Computed values

Formula & Symmetry & Case & Method & Remark & Result \\
\hline
ordered Ge$_{0.25}$Si$_{0.75}$ & P$\bar{4}$m2, #115 & substitutional Au impurity at the Ge site (Au$_\text{Ge}$), alloy with ordered site occupancies & r²SCAN & - & distance from the Au atom to its nearest neighbour, Si (charge 0) 2.40 Å; displacement of the Au atom from the lattice site (charge 0) 0.02 Å \\
zinc-blende Ge$_{0.5}$Si$_{0.5}$ & F$\bar{4}$3m, #216 & substitutional Au impurity at the Ge site (Au$_\text{Ge}$) & r²SCAN & - & distance from the Au atom to its nearest neighbour, Si (charge 0) 2.36 Å; displacement of the Au atom from the lattice site (charge 0) 0.13 Å \\
3C-silicon carbide & - & substitutional Au impurity at the C site (Au$_\text{C}$) & r²SCAN & this charge state isn't settled & distance from the Au atom to its nearest neighbour, Si (charge 0) 2.27 Å; displacement of the Au atom from the lattice site (charge 0) 0.20 Å \\
sinoite (disilicon dinitride oxide) & - & substitutional Au impurity at the Si site (Au$_\text{Si}$) & DD-RSH-CAM & - & distance from the Au atom to its nearest neighbour, Si (charge -5) 2.23 Å; displacement of the Au atom from the lattice site (charge -5) 1.07 Å \\